Calculated properties

When the reaction MoO2Br2 → MoOBr2* + O* at a full inhibitor layer of acetylacetone (enol) (bound by Hacac → C5H7O2* + ½ H2; 3.3 per nm²) on clean Mo(110) (1.54 nm² supercell) is calculated with optB88-vdW//r2SCAN+rVV10 (remark: not checked against measurements; its electronic state is in doubt), the adsorbed-product state energy with respect to the isolated reactants is -0.96 eV.
We ran r2SCAN+rVV10 on the reaction Si-Si + H2O → Si-OH + H-Si of one molecule with one Si-Si bond in silicon-rich hydrogenated amorphous silicon nitride (SiN:H) with 13% H (modelled as Si52N56H16) (mean over 3 typical bonds) (remark: this method missed its lab check on reaction energies; the glass is a bond-switching model; many such bonds gave no path; at some sites the attacked bond doesn't fully break) and found that its reaction energy relative to the gas-phase molecule and the pristine glass (negative = exothermic) is -0.04 eV.
We ran RPBE//rev-vdW-DF2 on the reaction of adsorbed Mo(NH3)F4 to form adsorbed Mo(NH2)(HF)F3 at the molybdenum/nitrogen-terminated (001) face of beta-phase Mo2N (remark: this method puts whole depositions too far uphill) and found that its energy change of the surface reaction, each species adsorbed on its own is 0.84 eV.
We ran r2SCAN+rVV10 on the reaction O-H* + Ru(tmm)(CO)3 → O-Ru(CO)3(tmm·H)* (Ru(tmm)(CO)3 = tricarbonyl(trimethylenemethane)ruthenium) at a full inhibitor layer of butanethiol (bound by BuSH + OH* → C4H9S* + H2O; 2.7 per nm²) on a-TiO2 (4.1 OH/nm²) (1.46 nm² supercell) (remark: not checked against measurements; a surface atom is drawn up, over an unknown barrier; one patch of a glass that a learned potential made) and found that its adsorbed-product state energy with respect to the isolated reactants is -0.36 eV.
When the reaction HfCpCl3 → Hf(C5H5)Cl2* + Cl* (HfCpCl3 = trichloro(cyclopentadienyl)hafnium) at a full inhibitor layer of butanethiol (bound by BuSH → C4H9S* + ½ H2; 5.7 per nm²), less one molecule per cell, on bare Ru(0001) (1.57 nm² cell) is calculated with r2SCAN+rVV10 (remark: not checked against measurements; the inhibitors move aside, over an unknown barrier), the adsorbed-product state energy with respect to the isolated reactants is -0.16 eV.
When the reaction CH2CCCCH2* → CH2CC* + CH2C* on Sc/Si-terminated ScSi(010) (axes c < a < b) is calculated with optB88-vdW//rev-vdW-DF2 (remark: not checked against measurements), the energy change of the surface reaction, each species adsorbed on its own is 0.31 eV.
We ran RPBE//rev-vdW-DF2 on the decomposition of chemisorbed or physisorbed SiH3F to surface-bound SiH3 and F on Ni/Si-terminated NiSi(111) (remark: not checked against measurements) and found that its energy change of the surface reaction, each species adsorbed on its own is -1.22 eV.
We ran optB88-vdW//r2SCAN+rVV10 on the reaction aniline → NHPh* + H* (by N-H scission, opening one of the surface's Si-O bonds) on SiO2(101) (α-cristobalite, OCH3 coverage 4.9 nm⁻²) (1.63 nm² supercell) (remark: not checked against measurements) and found that its adsorbed-product state energy with respect to the isolated reactants is 0.79 eV.
We ran ωB97M-V//r2SCAN+rVV10 on the reaction HfCl3* → HfCl2* + Cl* (further dissociation; following HfCl4 → HfCl3* + Cl*; the grafted Hf is bonded to two O of the surface) on bare (-111) surface of monoclinic HfO2 (1.31 nm² surface cell) (remark: not checked against measurements; the initial surface has a lower form) and found that its energy of reaction is 0.31 eV and its reaction energy for forming the product at the most favorable site found is 0.35 eV.
We ran rev-vdW-DF2 on r2SCAN+rVV10 geometries on the reaction Si-CH3 + H2O → Si-OH + CH4 of one molecule with one Si-CH3 bond in organosilicate glass (SiCOH) with one methyl group to each Si (modelled as Si22C22O33H66) (at one 1.83 Å bond picked for a low product, with the attacked Si bonded to 3 O and 1 C, and the leaving C to 3 H and 1 Si at angles of 108°, 111° and 113° to the bond) (remark: the same calculation in r2SCAN+rVV10 missed its lab check on reaction energies; the glass is a bond-switching model) and found that its ΔE_rxn (vs. free molecule + empty glass, by-product removed to the gas phase, negative = favourable) is -1.30 eV.
We ran r2SCAN+rVV10//rev-vdW-DF2 on the conversion of adsorbed TiF2 and adsorbed hydrogen into adsorbed TiF and adsorbed HF on Si/Ti-terminated Ti5Si3(0001) (remark: this method puts whole depositions too far uphill; run without spin, with rev-vdW-DF2's change with spin added; the program warned about an electronic state) and found that its energy change of the surface reaction, each species adsorbed on its own is 3.29 eV.
When *MoCl5 + *H → *MoCl4 + *HCl on MoSi2(10-11) (hexagonal, Si-terminated) is calculated with RPBE//rev-vdW-DF2 (remark: this method puts whole depositions too far uphill; the surface itself rearranges), the energy change of the surface reaction, each species adsorbed on its own is 0.49 eV.
When cyclo[CH(SiH2)CHCHCHCH]* -> (Cp)* + SiH2* on Co/Si-terminated CoSi(100) is calculated with optB88-vdW//rev-vdW-DF2 (remark: not checked against measurements), the energy change of the surface reaction, each species adsorbed on its own is 0.38 eV.
We ran optB88-vdW//rev-vdW-DF2 on the reaction SiOC(CH3)(CHC(CH3)(O))* → acac* + Si* on Si-terminated MnP-type RhSi(011) (axes b < a < c) (acac: acetylacetonate) (remark: not checked against measurements) and found that its energy change of the surface reaction, each species adsorbed on its own is 0.24 eV.
We ran RPBE//r2SCAN+rVV10 on the reaction H* + H* → H2(g) (recombinative desorption) at neighbouring atoms of two dimers in one row (Si-H and Si-H) on otherwise clean Si(001)-2×1 with one C atom occupying the closest equivalent top site that is not bonded to the site (2.36 nm² surface cell) (remark: not checked against measurements; a bare dimer is flat rather than buckled in some state; a state with two lone dangling bonds may have a lower, spin-polarized form) and found that its overall reaction energy, products separated is 1.43 eV and its pre-desorption reaction energy (to adsorbed products) is 1.88 eV.
When the etch step (*N)SiF3 + HF(g) + NH3(g) → *NH + NH3(g) + SiF4(g) (HF breaking the last Si-N back bond, with NH3 as the proton's relay; once the site has reacted with 2 HF; the site also has a dative bond to *NH2) on amorphous Si3N4 with 4.3 NH2 and 4.3 NH per nm² (at the Si that starts bonded to F at 1.61, F at 1.61, F at 1.63, N at 1.73 and N at 2.15 Å, whose 1.73 Å bond breaks, 1.16 nm² cell) is calculated with rev-vdW-DF2//r2SCAN+rVV10 (remark: not checked against measurements; its edge-sharing tetrahedra may be unusually reactive; one patch of a glass that a learned potential made; one site of one small amorphous model; the by-product is still bonded; the surface is metastable, as it has a lower form), the ΔE (separated reactants → adsorbed products) is -1.30 eV and the total desorption energy of the two gaseous products is 0.83 eV.